DFT results

| Compound | Symmetry | System | Theory | Remark | Result |
|---|---|---|---|---|---|
| amorphous Ga-Zn-O with Ga:Zn = 2:1 | - | O atom (neighbours Ga at 1.86 Å (which has 4 O), Ga at 1.88 Å (4 O), Zn at 1.95 Å (4 O); 2.94 Å from the defect) at an O vacancy (charge +2; the missing O was bonded to 2 Ga and 1 Zn; nearest metals Ga at 2.3 Å, Ga at 2.5 Å, Ga at 2.6 Å, Zn at 3.1 Å and Ga at 3.4 Å) | r2SCAN ΔSCF | not checked against measurements; a learned potential made the glass; without the cell's charged background, about 0.2 eV higher per unit of positive charge | ΔEB(O 1s) with respect to the pristine-film O average -0.48 eV |
| clean Ti(0001) | - | O atom (in C6H5CoO; bonded to C, and to 3 Ti of the surface) of the adsorbed product of the step CoCp(CO)2 → Co(C5H5)(CO)* + CO*, adsorption density 0.84 nm⁻² | RPBE ΔSCF on r2SCAN+rVV10 geometries | not checked against measurements; the product may have lower forms | ΔEB(O 1s) + Φ(adsorbate-free surface), relative to gaseous (C5H5)Co(CO)2, O bonded to C -2.42 eV |
| wurtzite BeO | P63mc | F on O's site, charge -1, atom: O with 3 Be at 1.57 Å, 5.1 Å from the defect | r2SCAN ΔSCF | such values missed their lab check | change in oxygen 1s binding energy from its perfect-crystal value -1.71 eV; O 1s BE shift due to initial-state effects, relative to the perfect lattice -1.67 eV; core-hole screening component of the oxygen 1s XPS chemical shift vs. the defect-free crystal -0.04 eV |
| hexagonal lanthanum sesquioxide | P-3m1 | Zr_La defect, charge -1, atom: O with 1 Zr at 2.13 Å and 4 La at 2.74 to 2.75 Å, 2.1 Å from the defect | HSE06 ΔSCF on r2SCAN geometries | such values missed their lab check | ΔEB(O 1s) relative to the same site in the perfect lattice 0.30 eV; O 1s binding energy minus its site-averaged value in the defect-free lattice 0.04 eV |
| H-covered Ge(100)-p(2×1) with all dimers doubly occupied (one H per dimer Ge) | - | O atom (in HO3; bonded to O, and to Ge of the surface) of reacted O3 (turned into HO3 (with H from the slab, on Ge)), adsorption density 0.78 nm⁻² | PBEsol ΔSCF on r2SCAN+rVV10 geometries | not checked against measurements; other products may be lower; less sure, as electrons probably drifted into a level that the hole pulls down | O 1s binding energy shift relative to O bonded to O in gas-phase O3 -5.24 eV |
| amorphous In-Ga-Zn oxide (In:Ga:Zn = 2:1:2) | - | O atom (neighbours Ga at 1.84 Å (which has 4 O), Zn at 2.00 Å (4 O), Zn at 2.07 Å (3 O), Zn at 2.28 Å (4 O); 2.63 Å from the defect) at interstitial H (charge -1; as H on metal; nearest metals Zn at 1.7 Å, Zn at 1.7 Å, In at 3.2 Å, In at 3.2 Å and Zn at 3.5 Å) | LAK ΔSCF on r2SCAN geometries | not checked against measurements; a learned potential made the glass; usually not the lowest form at this charge; without the cell's charged background, about 0.2 eV higher per unit of positive charge | ΔEB(O 1s) with respect to the pristine-film O average -0.41 eV |
| a-HfO2 (6.7 OH/nm²) | - | O atom (in a molecule with no bond to the surface; bonded to S; one of 2 alike) of intact adsorbed MeSO3H, adsorption density 0.84 nm⁻² | HSE06 ΔSCF on r2SCAN+rVV10 geometries | not checked against measurements; one small patch, and a learned potential made the glass; at best metastable, as a reacted form is lower | O 1s binding energy minus that of O bonded to S in gaseous CH3SO3H -1.64 eV |
| amorphous In-Ga-O with In:Ga = 3:1 | - | O atom (neighbours In at 2.14 Å (which has 5 O), In at 2.21 Å (5 O), In at 2.27 Å (5 O), In at 2.31 Å (6 O)), quenched structure 6, no defects | LAK ΔSCF on r2SCAN geometries | not checked against measurements; a learned potential made the glass | ΔEB(O 1s) with respect to the pristine-film O average -0.12 eV |